Simulation summary

| Formula | Symmetry | Case | Functional | Remark | Result |
|---|---|---|---|---|---|
| Zn2ZrF8 | C2/m | (001) surface, 4.3 Å film | WC | doubtful: it includes the strain energy of another functional's geometry | E_surf 0.26 J/m2 |
| monoclinic Mg3CdSn2O8 | #6 | - | PBEsol | - | bulk elastic modulus 124 GPa |